First-principles data

According to PBEsol ΔSCF on r²SCAN+rVV10 geometries, a surface O atom (bonded to H and Si, and to Al of the adsorbate; donating an H bond to O; 1.5 Å below the adsorbate-free surface's top heavy atom) beside intact adsorbed Al(NMe2)3 on amorphous SiO2 surface at a coverage of 4.1 OH per nm² (at a coverage of 0.69/nm²) (remark: its lab check passed, but had no case like this; one small patch, and a learned potential made the glass; the surface is metastable, as it has a lower form; at best metastable, as a reacted form is lower) has a core-level O 1s binding energy (from the vacuum level of the adsorbate-free surface, calibrated to one measured line) of 539.06 eV and a core-level O 1s binding-energy shift (relative to the substrate's own line) of 0.90 eV.